At the r2SCAN+SOC level, Al-site Mo (site 2 of 2) in D022 titanium trialuminide (I4/mmm) (site fraction 1/27) shows a D(E) averaged from about 0.4 eV below to about 0.4 eV above E$_F$ of 0.466 states/eV per atom. At the DFT-HSE06 level, a neutral Te-on-Ag antisite (site 1 of 2) in silver antimony telluride (P-3m1) (supercell size: 36 atoms) shows a D(E) averaged from about 0.4 eV below to about 0.4 eV above E$_F$ of 0.416 states/eV per atom.